Calculated properties

r2SCAN meta-GGA gives Sb$_{6}$O$_{13}$ (space group Cm) a density of 5.64 g/cm³, an energy above the convex hull of competing phases of 47 meV/atom and an atomisation energy per atom of 4.17 eV/atom.
DFT (PBE) gives Cs$_{5}$GdO$_{4}$ (space group P4$_{2}$/n) a theoretical electronic band gap of 1.05 eV.
HSE06 hybrid DFT gives ZnPtO3 (space group R-3) an E$_{f}$ of -0.89 eV/atom.
DD-RSH-CAM with spin-orbit coupling gives Ca$_{3}$LaSbTe$_{3}$ (space group Pmma) a theoretical electronic band gap of 0.70 eV.
r2SCAN meta-GGA predicts that Mn$_{3}$Fe (space group P4/mmm) has a density of 7.00 g/cm³, an energy above the convex hull of competing phases of 49 meV/atom, an atomisation energy per atom of 3.54 eV/atom and a density of states at the Fermi energy of 0.44 per eV per atom.
r2SCAN+U predicts that BeTi2O3 (space group P-62m) has a cell volume per atom of 9.9 Å3/atom.
r2SCAN meta-GGA gives CsFeO$_{2}$ (space group Pnma) a cell volume per atom of 18.6 Å3/atom.
r2SCAN meta-GGA predicts that Sc$_{5}$Hf$_{5}$Co$_{2}$Ni$_{7}$ (space group P1) has a cell volume per atom of 16.3 Å3/atom.